Formula, Space group, Theory, Remark, ΔH_mix relative to Ge3Sn3Si2 (Cm) and C3Sn3Si2 (Cm) [meV atom⁻¹]
triclinic GeC2Sn3Si2, "P1, #1", TPSSh, doubtful: it includes the strain energy of another functional's geometry, 26.41